{"formula": "MgPtPdGe", "sg": "F-43m", "case": "(110) surface, 8.8 Å film", "xc": "HSE06", "work function φ [eV]": 4.25}
{"formula": "V4Ni2P3", "case": "(010) film, about 10 Å thick ({10-10} on the underlying hexagonal axes), with W for the outermost V", "xc": "r²SCAN", "work function φ [eV]": 4.32}
{"formula": "Ta4FeRh", "case": "(101) thin film, ~8 Å thick", "xc": "r²SCAN", "work function φ [eV]": 4.36}
{"formula": "FePtCu2(110)", "sg": "No. 99", "case": "thickness t = 7.6 Å", "xc": "GGA-PBEsol", "work function φ [eV]": 4.98}
{"formula": "ScRu4Sn3(100)", "sg": "No. 139", "case": "thickness t = 11.2 Å", "xc": "GGA-PBEsol", "work function φ [eV]": 4.59}
{"formula": "TiTaAl4", "sg": "Cmcm", "case": "(010) surface, 6.1 Å film", "xc": "r²SCAN", "work function φ [eV]": 4.24}
{"formula": "CaRh2GeP(100)", "sg": "No. 107", "case": "thickness t = 8.0 Å", "xc": "r²SCAN+D3(BJ)", "work function φ [eV]": 4.01}
{"formula": "RuIr5", "sg": "Cmmm", "case": "(100) surface, 5.7 Å film", "xc": "rMS-RPBEl", "work function φ [eV]": 5.19}
{"formula": "Au7Ag6(10-11)", "sg": "No. 166", "case": "thickness t = 13.9 Å", "xc": "vdW-DF-C09", "work function φ [eV]": 4.61}
{"formula": "Zr3CoNi2Al3", "case": "(10-10) film, about 12 Å thick (on the ordered crystal's own axes), with Fe for the outermost Ni", "xc": "optB88-vdW", "work function φ [eV]": 3.42}
{"formula": "Fe5WSi4", "case": "(110) thin film, around 8 Å in thickness, indices relative to the ordered structure's axes, outermost Fe exchanged for Cr", "xc": "GGA-PBEsol", "remark": "doubtful", "work function φ [eV]": 4.72}
{"formula": "ScNbSi(100)", "sg": "No. 139", "case": "thickness t = 7.7 Å", "xc": "GGA-PBEsol", "work function φ [eV]": 3.68}
{"formula": "Co3Ni2O8(100)", "sg": "No. 12", "case": "thickness t = 4.4 Å", "xc": "GGA-PBEsol", "remark": "doubtful", "work function φ [eV]": 5.57}
{"formula": "TiB", "sg": "Cmcm", "case": "(100) surface, 9.8 Å film", "xc": "GGA-PBEsol", "work function φ [eV]": 3.86}
{"formula": "La3Cr2N6(101)", "sg": "No. 139", "case": "thickness t = 11.2 Å", "xc": "HSE06", "remark": "doubtful", "work function φ [eV]": 3.83}
{"formula": "AgCuAl3(11-20)", "sg": "No. 164", "case": "thickness t = 8.4 Å", "xc": "BLYP", "work function φ [eV]": 3.83}
{"formula": "TiGa2", "case": "(001) thin film, ~12 Å thick, outermost Ga replaced by Al", "xc": "HSE06", "work function φ [eV]": 4.16}
{"formula": "Ti3Nb2Ru5(110)", "sg": "No. 10", "case": "thickness t = 8.4 Å", "xc": "HSE06", "work function φ [eV]": 3.61}
{"formula": "Hf6CN2", "sg": "P-31m", "case": "(11-20) surface, 8.3 Å film", "xc": "GGA-PBEsol", "work function φ [eV]": 3.40}
{"formula": "YB(100)", "sg": "No. 63", "case": "thickness t = 3.5 Å", "xc": "r²SCAN", "work function φ [eV]": 2.68}
{"formula": "Nb2Se(100)", "sg": "No. 12", "case": "thickness t = 20.8 Å", "xc": "vdW-DF-cx", "work function φ [eV]": 3.76}
{"formula": "Ag5Cu(010)", "sg": "No. 38", "case": "thickness t = 8.4 Å", "xc": "r²SCAN", "work function φ [eV]": 4.15}
{"formula": "Pd5Sn(110)", "sg": "No. 12", "case": "thickness t = 10.8 Å", "xc": "HSE06", "work function φ [eV]": 4.78}
{"formula": "Sc2PtSn(010)", "sg": "No. 11", "case": "thickness t = 6.6 Å", "xc": "GGA-PBEsol", "work function φ [eV]": 3.82}
{"formula": "Zr4NiGa(100)", "sg": "No. 97", "case": "thickness t = 6.7 Å", "xc": "OFR2", "work function φ [eV]": 3.17}
{"formula": "Hf4InC2Sb", "case": "(11-20) thin film, thickness ≈ 8 Å, indices referred to the ordered cell", "xc": "HSE06", "work function φ [eV]": 3.68}
{"formula": "Co3Ni(11-20)", "sg": "No. 166", "case": "thickness t = 3.7 Å", "xc": "vdW-DF-C09", "work function φ [eV]": 4.26}
{"formula": "NbSn3S8", "case": "ultrathin sheet", "xc": "GGA-PBEsol", "work function φ [eV]": 5.72}
{"formula": "BaPt2Zn4(100)", "sg": "No. 136", "case": "thickness t = 3.9 Å", "xc": "HSE06", "work function φ [eV]": 4.03}
{"formula": "YPd3Au4(100)", "sg": "No. 139", "case": "thickness t = 10.2 Å", "xc": "HSE06", "work function φ [eV]": 4.48}
{"formula": "Hf2N(10-10)", "sg": "No. 164", "case": "thickness t = 8.3 Å", "xc": "GGA-PBEsol", "work function φ [eV]": 3.59}
{"formula": "ScPdSi(001)", "sg": "No. 62", "case": "thickness t = 7.5 Å", "xc": "r²SCAN", "work function φ [eV]": 3.43}